Calculated properties

BiRhSe in P2_13 | r²SCAN | mean Bader charge (Bi): 0.64 e | mean Bader charge (Rh): -0.15 e | mean Bader charge (Se): -0.49 e